Calculated properties

At the transition-state theory on r²SCAN+rVV10 (no better than guessing on published processes) level, the initial uptake of MoO2Cl2 with no inhibitor on bare β-Mo2N(001) versus amorphous HfO2 with 6.7 OH per nm² (precursor at 10 Pa) (remark: this method missed its lab check on sticking probabilities; first steps on ideal surfaces, not a film's selectivity; one patch of a glass that a learned potential made; the slab has a lower form; this approach missed its lab check on selectivity; uptake on Mo2N(001) may be too high) shows a log₁₀ of the uptake-rate ratio of Mo$_2$N(001) to HfO$_2$ at 250 °C of 0.0, a log₁₀ of the uptake-rate ratio of Mo$_2$N(001) to HfO$_2$ at 400 °C of 0.0 and a log₁₀ of the uptake-rate ratio of Mo$_2$N(001) to HfO$_2$ at 550 °C of 0.0.